Computed values

Q: What does HSE06 on r2SCAN geometries give for an O atom (bonded to 1 Ga and 3 Zn; 2.98 Å from the defect) at interstitial H (charge -1; as H on metal; nearest metals Zn at 1.7 Å, In at 1.8 Å, Zn at 2.9 Å, Ga at 3.2 Å and In at 3.4 Å) in melt-quenched amorphous InGaZnO4 (quench rate 270 K/ps) (remark: such values missed their lab check; a learned potential made the glass; usually not the lowest form at this charge; includes a lasting rearrangement of the glass; the sign means little, as η is near 1)?
A: The quadrupole coupling C_Q of ¹⁷O is 2.84 MHz.